[r²SCAN+D4] trigonal La4Bi2Te3 in P-3m1: shear modulus = 12 GPa, Young's modulus of elasticity = 31 GPa
[r²SCAN+rVV10] triclinic Rh5Bi8 in P-1, (-111) slab: vacuum work function = 4.0 eV